DFT results

Calculations on orthorhombic PbSi7C2 [Imm2, no. 44] with HSE06 hybrid DFT yield a calculated band gap of 0.0 eV.
Calculations on rhombohedral Sr4Se3 [R-3m, no. 166] with r2SCAN meta-GGA yield a lowest optical phonon at the zone centre (negative if imaginary) of 43.82 cm⁻¹.
Calculations on tetragonal Ta2Ru4NiPt [P4/mmm, no. 123] with SevenNet-0 (machine-learned potential) yield a shear modulus (Hill average) of 41.78 GPa, a Young's modulus (Hill average) of 119.1 GPa, an elastic constant C11 of 323.3 GPa, an elastic constant C12 of 238.5 GPa, an elastic constant C13 of 238.8 GPa and an elastic constant C33 of 316.6 GPa.
Calculations on trigonal BaAl2Hf2O8 [P-3, no. 147] with evGW0@PBEsol yield a calculated smallest direct gap of 6.585 eV.